{"formula": "TiTaWC3", "sg": "P3m1, No. 156", "case": "(10-12) facet", "xc": "r2SCAN meta-GGA", "surface formation energy [J/m^2]": 1.50}
{"formula": "Ru2Ta3O10", "sg": "P4_2/mnm, No. 136", "xc": "r2SCAN meta-GGA", "remark": "the magnetic order is undecided", "max. atomic moment [μB]": 0.31, "magnetization [T]": 0.07, "modulus of the electron spin polarization P(EF) [%]": 100, "energy gain of the FM state over the most stable alternative spin configuration [meV per magnetic atom]": 2}